| crystal | case | theory | remark | transition-state energy relative to the gas-phase reactant [eV] |
|---|---|---|---|---|
| reaction Ru(EtCp)(dmpd)* → Ru(cyclo[C(CHCH3)CHCHCHCH])(dmpd)* + H* on Ru(0001) | dmpd: 2,4-dimethylpentadienyl | r2SCAN+rVV10//rev-vdW-DF2 | the same calculation in rev-vdW-DF2 missed its lab check | -1.60 |
| the reaction SiH3I* → SiH3* + I* on Si-terminated tetragonal WSi2(112) | - | RPBE//rev-vdW-DF2 | - | 0.34 |